Simulation summary

- W2B (I4/mcm), Mn substituting for W, 1 in 16: GGA-PBEsol electronic density of states near the Fermi level (within about 0.4 eV) 0.548 states/eV per atom, near-EF spin polarization -2.59 %, total magnetic moment per cell 1.611 Bohr magnetons, largest single-site spin moment (m_max) 1.505 Bohr magnetons
- Sn2Ge2Se7O, sheet: PW91 electronic density of states near the Fermi level (within about 0.4 eV) 0.187 states/eV per atom
- cubic Si4Ge3C (P-43m): GGA-PBEsol electronic density of states near the Fermi level (within about 0.4 eV) 0.108 states/eV per atom, alloy formation enthalpy from the F-43m parent compounds SiC and SiGe 258.3 meV per atom
- orthorhombic ZrSi2 (Cmcm), neutral Si monovacancy (V_Si) (next to 4 Si and 4 Zr), 54-atom cell: r²SCAN electronic density of states near the Fermi level (within about 0.4 eV) 0.209 states/eV per atom
- tetragonal SnTe2 (I41/amd): GGA-PBEsol electronic density of states near the Fermi level (within about 0.4 eV) 0.628 states/eV per atom
- tetragonal In4Sn3Pb (I-42m), Bi on the Pb site (Bi_Pb), 1 in 4: GGA-PBE electronic density of states near the Fermi level (within about 0.4 eV) 0.520 states/eV per atom
- hexagonal Au3Ag3Sn2 (P-6m2): GGA-PBE (remark: doubtful) electronic density of states near the Fermi level (within about 0.4 eV) 0.310 states/eV per atom
- monoclinic ZrTa2C3 (C2/m), Sc on the Zr site (Sc_Zr), 16.7% Sc: WC electronic density of states near the Fermi level (within about 0.4 eV) 0.281 states/eV per atom
- trigonal TaNb2CN2 (P3m1): GGA-PBE electronic density of states near the Fermi level (within about 0.4 eV) 0.396 states/eV per atom
- ThNi2Ge2 (I4/mmm), Sb substituting for Ge, under +0.75% of biaxial strain in the (001) plane (on the ordered crystal's own axes), 5.56% Sb: r²SCAN electronic density of states near the Fermi level (within about 0.4 eV) 0.602 states/eV per atom
- orthorhombic Zn3Sn (Pmmn), Ga on the Zn site (Ga_Zn) (next to 3 Sn and 7 Zn), 8.33% Ga: GGA-PBE electronic density of states near the Fermi level (within about 0.4 eV) 0.342 states/eV per atom
- hexagonal Ac3In (P63/mmc): GGA-PBEsol electronic density of states near the Fermi level (within about 0.4 eV) 1.127 states/eV per atom
- Ta3Pb (Pm-3n): revTPSS (remark: doubtful) electronic density of states near the Fermi level (within about 0.4 eV) 0.874 states/eV per atom
- tetragonal Sr2HfRuO6 (P4/mmm): DFT-LDA electronic density of states near the Fermi level (within about 0.4 eV) 0.445 states/eV per atom, largest single-site spin moment (m_max) 0.001 Bohr magnetons
- face-centered cubic Ir, neutral O interstitial (O_i), 27-atom cell: GGA-PBEsol electronic density of states near the Fermi level (within about 0.4 eV) 0.907 states/eV per atom
- Nb2CSn MAX phase (P63/mmc), N substituting for C, 25% N: DFT-LDA electronic density of states near the Fermi level (within about 0.4 eV) 0.524 states/eV per atom
- Mo3ReS8 (Pmm2), neutral S vacancy (site 3 of 4), 24-atom cell: GFN1-xTB (tight binding) (remark: doubtful: it relaxed to a cell whose proportions differ from the given one's by over 8%) electronic density of states near the Fermi level (within about 0.4 eV) 0.281 states/eV per atom
- trigonal Cu3ZnPd2 (P-3m1): GGA-PBEsol electronic density of states near the Fermi level (within about 0.4 eV) 0.355 states/eV per atom, direction-averaged ωp 7.022 eV, bare in-plane plasma frequency ωp,ab 7.140 eV, bare c-axis plasma frequency ωp,c 6.778 eV, direction-averaged resistivity scaling figure of merit (ρ0λ) 8.349 10⁻¹⁶ Ω m², ρ0λ within the basal plane 8.157 10⁻¹⁶ Ω m²
- orthorhombic NbW3S8 (Pmm2): PBE+D3(BJ) electronic density of states near the Fermi level (within about 0.4 eV) 0.232 states/eV per atom
- tetragonal Pt5CdAs (P4/mmm), neutral Pt self-interstitial (Pt_i), 28-atom cell: GGA-PBE (remark: doubtful: the average over energy may be far from the value at the Fermi level itself, and can even change the other way) electronic density of states near the Fermi level (within about 0.4 eV) 0.480 states/eV per atom
- pyrite-type PtSb2 (Pa-3), neutral Pt antisite on the Sb site (Pt_Sb), 24-atom cell: r²SCAN+rVV10 electronic density of states near the Fermi level (within about 0.4 eV) 0.223 states/eV per atom
- hexagonal HfZrN2 (P-6m2): DFT-LDA electronic density of states near the Fermi level (within about 0.4 eV) 0.265 states/eV per atom
- rhombohedral ZrNb3C4 (R-3m): GGA-PBEsol electronic density of states near the Fermi level (within about 0.4 eV) 0.333 states/eV per atom
- orthorhombic HfZr2TiN4 (Pmm2), neutral Zr monovacancy (V_Zr) (site 2 of 2), 32-atom cell: r²SCAN electronic density of states near the Fermi level (within about 0.4 eV) 0.341 states/eV per atom
- VSnTe4 (P2/m), neutral C interstitial, 24-atom cell: rVV10 electronic density of states near the Fermi level (within about 0.4 eV) 0.687 states/eV per atom, near-EF spin polarization 9.18 %, total magnetic moment per cell 0.594 Bohr magnetons, largest single-site spin moment (m_max) 1.294 Bohr magnetons
- Ti8C5 (R-3m), neutral Ti vacancy (3-fold site), 26-atom cell: r²SCAN+D3(BJ) electronic density of states near the Fermi level (within about 0.4 eV) 0.558 states/eV per atom
- hexagonal WMoN2 (P63/mmc), S on the N site (S_N), 1 in 16: GGA-PBEsol electronic density of states near the Fermi level (within about 0.4 eV) 0.441 states/eV per atom
- TaWSSe3 (P3m1), Sb substituting for W, 1 in 4: DFT-LDA electronic density of states near the Fermi level (within about 0.4 eV) 0.485 states/eV per atom
- Pt6GeSi5 (Pm): r²SCAN electronic density of states near the Fermi level (within about 0.4 eV) 0.175 states/eV per atom
- tetragonal Ni2NH (P-4m2), neutral N monovacancy (V_N), 32-atom cell: GGA-PBEsol electronic density of states near the Fermi level (within about 0.4 eV) 0.451 states/eV per atom
- hexagonal AgAl4 (P-6m2), Pb on the Ag site (Pb_Ag), 25% Pb: GGA-PBE electronic density of states near the Fermi level (within about 0.4 eV) 0.378 states/eV per atom
- CuTi2S4 (I41/amd): GGA-PBEsol (remark: doubtful) electronic density of states near the Fermi level (within about 0.4 eV) 0.458 states/eV per atom